First-principles data

hexagonal CdTe, Ta_Cd, sublattice concentration 1/18 by r2SCAN → a-axis length 4.640 angstrom, cell parameter along the c axis 7.584 angstrom, ⟨d_NN⟩ (dopant site, 4-fold coordination) 2.749 angstrom, ΔV/V (per-atom volumes) 0.192 %
Zr3PtNiAuZn3 (space group P3, no. 143), neutral Au_Zn, 27-atom supercell by r2SCAN → electronic DOS in a window of about ±0.4 eV centered on the Fermi energy 0.582 states/eV per atom